compound & space group & system & method & remark & density of states within about 0.4 eV of the Fermi level [states/eV per atom] \\
\hline
Ba2AlTe4 & P21/m, monoclinic & I at the Te position (ITe) (site 1 of 3), 1 out of 16 & DFT-PBEsol & doubtful & 0.115 \\